Computed values

| Crystal | Space group | Theory | Result |
|---|---|---|---|
| CaPO<sub>3</sub>F·2H<sub>2</sub>O | P-1, #2 | r2SCAN+rVV10 | elastic constant (C11) 96.1 GPa; elastic constant (C12) 26.3 GPa; elastic constant (C13) 49.8 GPa; elastic constant (C22) 74.3 GPa; elastic constant (C23) 23.3 GPa; elastic constant (C33) 74.3 GPa |
| ZrSnS4 | C2/m | r2SCAN+rVV10 | elastic constant (C11) 33.4 GPa; elastic constant (C12) 16.5 GPa; elastic constant (C13) 24.8 GPa; elastic constant (C22) 142 GPa; elastic constant (C23) 24.7 GPa; elastic constant (C33) 82.1 GPa |
| AgFe<sub>2</sub>Sc<sub>8</sub> | Imm2, #44 | r2SCAN meta-GGA | elastic constant (C44) 14.8 GPa; elastic constant (C55) 34.2 GPa; elastic constant (C66) 32.2 GPa |
| Mn<sub>2</sub>Y<sub>5</sub>C<sub>7</sub> | Cmmm, #65 | r2SCAN meta-GGA | elastic constant (C44) 106 GPa; elastic constant (C55) 28.3 GPa; elastic constant (C66) 44.1 GPa |
| ScY<sub>5</sub>S<sub>6</sub> | C2/m, #12 | r2SCAN meta-GGA | elastic constant (C11) 162 GPa; elastic constant (C12) 55.9 GPa; elastic constant (C13) 81.2 GPa; elastic constant (C22) 164 GPa; elastic constant (C23) 81.8 GPa; elastic constant (C33) 137 GPa |
| Pd<sub>6</sub>La<sub>2</sub>Sb<sub>3</sub> | P-62m, #189 | r2SCAN meta-GGA | elastic constant (C11) 138 GPa; elastic constant (C12) 92.0 GPa; elastic constant (C13) 71.6 GPa; elastic constant (C33) 139 GPa; elastic constant (C44) 29.3 GPa |
| LaPdAuGe2 | P4/nmm | r2SCAN meta-GGA | elastic constant (C11) 171 GPa; elastic constant (C12) 63.8 GPa; elastic constant (C13) 93.0 GPa; elastic constant (C33) 161 GPa; elastic constant (C44) 52.2 GPa; elastic constant (C66) 29.7 GPa |
| V<sub>2</sub>CrKO<sub>7</sub> | P2/c, #13 | r2SCAN+U | elastic constant (C11) 63.7 GPa; elastic constant (C12) 46.6 GPa; elastic constant (C13) 40.7 GPa; elastic constant (C22) 191 GPa; elastic constant (C23) 51.8 GPa; elastic constant (C33) 236 GPa |
| C<sub>24</sub>H<sub>34</sub>N<sub>2</sub>O<sub>2</sub>Si<sub>2</sub> | P-1, #2 | r2SCAN+rVV10 | elastic constant (C44) 6.4 GPa; elastic constant (C55) 6.5 GPa; elastic constant (C66) 6.2 GPa; elastic constant (C14) 0.4 GPa; elastic constant (C15) 0.7 GPa; elastic constant (C16) -0.3 GPa |
| BaPdCu5P2 | P4/mmm | r2SCAN meta-GGA | elastic constant (C11) 155 GPa; elastic constant (C12) 26.1 GPa; elastic constant (C13) 59.7 GPa; elastic constant (C33) 114 GPa; elastic constant (C44) 37.5 GPa; elastic constant (C66) 4.9 GPa |
| Ge2P2S6 | P21/c | r2SCAN meta-GGA | elastic constant (C11) 80.2 GPa; elastic constant (C12) 12.3 GPa; elastic constant (C13) 12.2 GPa; elastic constant (C22) 19.0 GPa; elastic constant (C23) 14.9 GPa; elastic constant (C33) 26.9 GPa |
| BaSi<sub>2</sub>B<sub>2</sub>O<sub>8</sub> | Pnma, #62 | r2SCAN meta-GGA | elastic constant (C44) 71.4 GPa; elastic constant (C55) 55.9 GPa; elastic constant (C66) 63.1 GPa |
| Zn<sub>3</sub>CaSr<sub>2</sub> | P4/mmm, #123 | r2SCAN meta-GGA | elastic constant (C11) 51.0 GPa; elastic constant (C12) 19.3 GPa; elastic constant (C13) 20.4 GPa; elastic constant (C33) 49.9 GPa; elastic constant (C44) 22.0 GPa; elastic constant (C66) 25.0 GPa |
| AgLaSi<sub>2</sub> | Cmcm, #63 | r2SCAN meta-GGA | elastic constant (C44) 65.1 GPa; elastic constant (C55) 54.0 GPa; elastic constant (C66) 74.0 GPa |
| Cu<sub>2</sub>CaO<sub>3</sub> | Pmmn, #59 | r2SCAN meta-GGA | elastic constant (C44) 20.6 GPa; elastic constant (C55) 23.4 GPa; elastic constant (C66) 85.9 GPa |
| Sc<sub>4</sub>SeS<sub>3</sub> | Cmmm, #65 | r2SCAN meta-GGA | elastic constant (C44) 33.8 GPa; elastic constant (C55) 98.3 GPa; elastic constant (C66) 38.7 GPa |